(1 1 0) CaYPt2 surface (#123), 7.3 Å film by vdW-DF-C09 (remark: doubtful: it includes the strain energy of another functional's geometry) -> surface energy 1.4 J m⁻²
CsBr (caesium bromide) (#194), (11-20)-oriented surface, 12.4 Å film by DFT-PBEsol -> surface energy 0.2 J m⁻²
FrNa2Bi, (010) film, about 8 Å thick (on the ordered crystal's own axes) by DFT-r2SCAN -> valence band maximum below the vacuum level 2.7 eV
Ru3CoNi2Al6 (#139), neutral Ni vacancy defect, 24-atom cell by DFT-HSE06 -> density of states within about 0.4 eV of the Fermi energy 0.169 states/eV per atom
Ta3MoAs4P4 (#8), substitutional Nb impurity at the Ta site (next to 5 As, 3 P and 3 Ta), 1 in 9 by DFT-HSE06 -> substitution energy -0.1 eV
(1 1 0) MgRuIrSn surface (#216), 4.4 Å film by SG4 -> density of states within about 0.2 eV of the Fermi energy 1.122 states/eV per atom
(0 0 1) MgZrSb surface (#139), 22.1 Å film by DFT-HSE06 (remark: doubtful: it includes the strain energy of another functional's geometry) -> surface energy 0.5 J m⁻²
CsLiAg2Br4 (#23) by DFT-HSE06 (remark: doubtful: two programs disagree under PBEsol) -> c lattice constant 9.256 Å
NdBr3 (Cmcm) by r²SCAN+D3(BJ) -> magnetic moment per atom 0.8 μB per atom
VHf2Se6 (#162) by rVV10 -> magnetic moment per atom 0.1 μB per atom
HfS2Br2, substitutional Te impurity at the S site (site 2 of 2) in a sheet, 1 in 12 by DFT (LDA) (remark: doubtful: it includes the strain energy of another functional's geometry) -> substitution energy 1.0 eV
zinkosite (anhydrous zinc sulfate), substitutional As impurity at the O site (site 2 of 3), 6.25% As by GW (G0W0@r²SCAN) -> calculated E_LUMO − E_HOMO 3.006 eV